Computed values

Compound; Theory; Remark; Γ_ex per path for adatom exchange with a surface atom at 25 °C [s⁻¹]; Γ_ex per path for adatom exchange with a surface atom at 100 °C [s⁻¹]; Γ_ex per path for adatom exchange with a surface atom at 250 °C [s⁻¹]; Γ_ex per path for adatom exchange with a surface atom at 400 °C [s⁻¹]
a single Cu adatom on Cu(100) with Sn in a quarter of its top layer; transition-state theory on r2SCAN+rVV10; "not checked against measurements; the adatom is partly embedded, or the surface buckles under it; probably depends on the cell's size; the added element's arrangement is assumed; the prefactor is assumed, and may be tenfold off"; 320000; 9.3e+06; 4.4e+08; 3.7e+09
W monomer on W(211); transition-state theory on PBEsol; "the same calculation in r2SCAN+rVV10 missed its lab check on barriers; the prefactor is assumed, and may be tenfold off"; 1.8e-19; 3.1e-13; 4.1e-06; 0.036
a single Mo adatom on Mo(110) with Ir in a quarter of its top layer; transition-state theory on PBEsol with r2SCAN+rVV10's prefactor; "not checked against measurements; the added element's arrangement is assumed; the prefactor is assumed, and may be tenfold off"; 9.2e-19; 1.3e-12; 1.3e-05; 0.095